* CoPt2Ni3GeSi5 (space group Pmm2): r²SCAN formation enthalpy -0.4 eV/atom
* CGa4Cl6O (space group R3m), pressure: 1 GPa: r2SCAN+D3(BJ)-ATM (remark: doubtful) CBM effective mass 1.31 mₑ
* ordered W0.75Mo0.25O3 (space group I4mm), +2.4% [100] uniaxial strain: r²SCAN median photon energy hν for optical transitions 4.535 eV, E_strain 11.71 meV/atom, uniaxial tensile stress (negative in compression) 11.26 GPa
* Ta2Nb2VN5 (space group P-6m2): PET-OMAD-S (machine-learned potential) C44 188.3 GPa, ν_H 0.232, longitudinal wave velocity of the polycrystalline aggregate 7.307 km/s, transverse elastic wave velocity in the polycrystal 4.315 km/s, Debye temperature derived from elastic moduli 655.5 K
* Pb4SSeTe2 (space group Imm2): r²SCAN CBM effective mass 0.29 mₑ
* KLiCrO4 (space group I-4), biaxially strained by +2% in the (001) plane, cell otherwise fixed: LDA theoretical minimum direct band gap 3.134 eV
* Hf4WSe5Te5 (space group P3m1): vdW-DF (remark: doubtful: the average over energy may be far from the value at the Fermi level itself, and can even change the other way) D(E) averaged from about 0.4 eV below to about 0.4 eV above E_F 0.339 states/eV per atom
* C14 TiCr2 (space group P63/mmc): MS1 theoretical E_gap 0.0 eV